Simulation summary

According to PET-MAD-S 1.6 (machine-learned potential), Li2PbIn (P4/mmm, #123) (P4/mmm order with 67% unlike pairs) has a volume per atom of 21 Å³ per atom.